First-principles data

We ran ωB97X-D3(BJ) on the saddle point for the gas-phase TaCl2F3 + HCl → TaCl3F2 + HF protonolysis reaction (singlet path) and found that its breaking Ta–F bond length is 2.08 angstrom, its Mayer bond order of the breaking Ta–F bond is 0.55, its breaking H–Cl bond length is 1.51 angstrom, its Mayer bond order of the breaking H–Cl bond is 0.55, its r(Ta–Cl) for the bond being formed is 2.58 angstrom and its forming-bond Ta-Cl Mayer BO is 0.54.